Simulation summary

compound & case & functional & remark & ¹⁷O quadrupolar coupling constant C_Q [MHz] \\
\hline
amorphous InGaZnO4 (cooled at 3 K/ps) & O atom (bonded to 1 In, 1 Ga and 2 Zn; 2.95 Å from the defect) at an O vacancy holding one H (charge +1; as H on metal; the missing O was bonded to 1 In, 1 Ga and 2 Zn; nearest metals Zn at 1.8 Å, In at 2.2 Å, Zn at 2.3 Å, Zn at 3.0 Å and Ga at 3.1 Å) & HSE06 on r2SCAN geometries & such values missed their lab check; a learned potential made the glass & -2.03 \\